Computed values

crystal; space group; method; result
PtSn12Ge11O48; Cmmm; B3LYP; V/N 11 Å³/atom
Sc2CuAs; Cmcm; DFT-r2SCAN; V/N 20 Å³/atom
BiHf15O32; P1; DFT-r2SCAN; magnetization M 0.0 Bohr magnetons per atom
InSnF5; C2/c; a search for other structures (HSEsol, from learned potentials' guesses); energy of the lowest-lying other polymorph found by crystal structure prediction with respect to the given structure -17 meV per atom